First-principles data

crystal  space group  theory  result
HfPt5Au2  I4/mmm  DFT-r2SCAN  bulk modulus B0 214 GPa
C1 Co2 V4  No. 227  DFT-r2SCAN  nearest-neighbour bond length d(V–C) 2.03 Å; nearest-neighbour bond length d(V–Co) 2.35 Å
Al1 Mg14 Sn1  No. 38  DFT-r2SCAN  average QTAIM atomic volume of Mg 15.2 Å3; average QTAIM atomic volume of Al 49.0 Å3; average QTAIM atomic volume of Sn 48.7 Å3
Sc3MgIn4  I4/mmm  DFT-r2SCAN  unsigned quadrupole coupling constant (QCC) of In 233 MHz; position of the highest-frequency peak in the indium NQR spectrum 37.4 MHz
Ce6 P17 Pd6  No. 217  DFT-r2SCAN  average QTAIM atomic volume of Ce 21.1 Å3; average QTAIM atomic volume of Pd 19.3 Å3; average QTAIM atomic volume of P 18.9 Å3
C1 Mg2 Sc2  No. 166  DFT-r2SCAN  zz component of the Sc electric-field-gradient tensor in its principal axis system 1.41 ×10²¹ V/m²; Sc quadrupolar asymmetry parameter ηQ 0.00; unsigned quadrupole coupling constant (QCC) of Sc 7.49 MHz; position of the highest-frequency peak in the scandium NQR spectrum 1.61 MHz; zz component of the Mg electric-field-gradient tensor in its principal axis system -0.85 ×10²¹ V/m²; Mg quadrupolar asymmetry parameter ηQ 0.00
O12 Sb1 Y6  No. 148  DFT-r2SCAN  calculated band gap in the semiconducting spin channel 4.77 eV
Mg7Au2  P-3m1  DFT-r2SCAN  DOS at EF with SOC 0.29 per eV per atom
As1 Ba1 Se2  No. 5  r²SCAN+rVV10  cell volume per atom 30.9 Å³/atom
Mg3 Pd2 Rh1 Y3  No. 189  DFT-r2SCAN  formation enthalpy -0.67 eV atom⁻¹
Cr1 Li4 O4  No. 63  r²SCAN+U  zz component of the Cr electric-field-gradient tensor in its principal axis system 4.04 ×10²¹ V/m²; Cr quadrupolar asymmetry parameter ηQ 0.25; unsigned quadrupole coupling constant (QCC) of Cr 14.6 MHz; position of the highest-frequency peak in the chromium NQR spectrum 7.40 MHz
afwillite (Ca3Si2O6(OH)2·2H2O)  -  DFT-r2SCAN  CBM effective mass 0.48 m₀